## La<sub>2</sub>SbTe (R3m)
HSE06 results
density of states within about 0.2 eV of the Fermi level: 0.627 states/eV per atom
mean Fermi velocity: 3.581 10⁵ m/s

## Ta3Nb (Fm-3m)
r2SCAN results
density of states within about 0.2 eV of the Fermi level: 1.319 states/eV per atom
mean Fermi velocity: 5.754 10⁵ m/s
Drude plasma energy (mean over directions): 8.848 eV
resistivity times mean free path, ρλ (mean over directions): 4.261 10⁻¹⁶ Ω m²

## TaNi<sub>3</sub> (P6<sub>3</sub>/mmc)
vdW-DF3-opt2 results
density of states within about 0.2 eV of the Fermi level: 0.507 states/eV per atom

## TaCoIr2 (I-4m2)
PBEsol results
density of states within about 0.2 eV of the Fermi level: 0.905 states/eV per atom
mean Fermi velocity: 2.709 10⁵ m/s

## rock-salt ZrC (Fm-3m)
r2SCAN results
density of states within about 0.2 eV of the Fermi level: 0.133 states/eV per atom
shear modulus (Hill average): 173.2 GPa
Young's modulus (Hill average): 415.6 GPa
elastic constant C11: 476.3 GPa
elastic constant C12: 107.9 GPa
elastic constant C44: 166.2 GPa
observed: shear modulus = 178 GPa (B1, 300 K), Young's modulus = 395 GPa (298 K), C11 = 472 GPa (cubic, single crystal, 298 K), C12 = 98.7 GPa (cubic, single crystal, 298 K), C44 = 159.3 GPa (rock salt, single crystal)

## MgZn<sub>3</sub>S<sub>2</sub>Se<sub>2</sub> (R-3m)
PBEsol results
density of states within about 0.2 eV of the Fermi level: 0.129 states/eV per atom

## Zn<sub>2</sub>CuAl (Cmmm)
HSE06 results
density of states within about 0.2 eV of the Fermi level: 0.209 states/eV per atom
mean Fermi velocity: 11.84 10⁵ m/s

## MgCuP (P-62m)
r2SCAN+rVV10 results
density of states within about 0.2 eV of the Fermi level: 0.014 states/eV per atom

## Hf3In (Pm-3n), at 6 GPa
r2SCAN results
density of states within about 0.2 eV of the Fermi level: 0.769 states/eV per atom

## In2AlNAs2 (P3m1)
MS0 results
density of states within about 0.2 eV of the Fermi level: 0.089 states/eV per atom

## Sc<sub>3</sub>Zn<sub>2</sub>In (P4/mmm)
PBEsol results
density of states within about 0.2 eV of the Fermi level: 0.813 states/eV per atom
shear modulus (Hill average): 44.51 GPa
Young's modulus (Hill average): 112.8 GPa
elastic constant C11: 114.1 GPa
elastic constant C12: 59.32 GPa
elastic constant C13: 68.51 GPa

## LaZn2Al2 (I4/mmm)
PBEsol+U+SOC results
density of states within about 0.2 eV of the Fermi level: 0.299 states/eV per atom

## HfVPtS<sub>6</sub> (P3m1), at the lattice parameters of HfNbPtS<sub>6</sub>
LDA results
density of states within about 0.2 eV of the Fermi level: 0.295 states/eV per atom
spin polarisation near the Fermi level: 74.52 %
largest spin moment on one atom: 1.055 μB

## Ti6CuPd (Pm-3)
r2SCAN+SOC results
density of states within about 0.2 eV of the Fermi level: 1.214 states/eV per atom

## ScIrGa<sub>2</sub> (Cmcm), at 6 GPa
PBEsol results
density of states within about 0.2 eV of the Fermi level: 0.582 states/eV per atom

## MnFe2Co3 (P4/mmm), -2.4% biaxial strain in the (110) plane
r2SCAN results
density of states within about 0.2 eV of the Fermi level: 0.174 states/eV per atom
spin polarisation near the Fermi level: 64.76 %
largest spin moment on one atom: 3.314 μB
energy relative to the unstrained cell: 19.77 meV/atom
mean in-plane stress, positive in tension: -12.08 GPa

## MgZrGa<sub>2</sub> (P4/mmm)
LDA results
density of states within about 0.2 eV of the Fermi level: 0.321 states/eV per atom
mean Fermi velocity: 6.862 10⁵ m/s

## Y3C (R-3m)
OFR2 results
density of states within about 0.2 eV of the Fermi level: 1.130 states/eV per atom
mean Fermi velocity: 1.777 10⁵ m/s

## Nb<sub>4</sub>B<sub>2</sub>SnGe (P-6m2)
r2SCAN-L results
density of states within about 0.2 eV of the Fermi level: 0.506 states/eV per atom

## BaAl2AuZn (I4mm)
rev-vdW-DF2 results
density of states within about 0.2 eV of the Fermi level: 0.543 states/eV per atom

## CoCuSn<sub>8</sub> (C222), at the lattice parameters of CuPtSn<sub>8</sub>
LDA results
density of states within about 0.2 eV of the Fermi level: 0.390 states/eV per atom

## Al2Cu3Ge (R-3m)
r2SCAN+SOC results
density of states within about 0.2 eV of the Fermi level: 0.348 states/eV per atom

## WRh<sub>2</sub>Cu (I4/mmm)
LDA results
density of states within about 0.2 eV of the Fermi level: 0.442 states/eV per atom
mean Fermi velocity: 5.657 10⁵ m/s

## La<sub>2</sub>Ru<sub>4</sub>ZnSi<sub>3</sub> (P-4m2)
HSE12s+SOC results
density of states within about 0.2 eV of the Fermi level: 0.332 states/eV per atom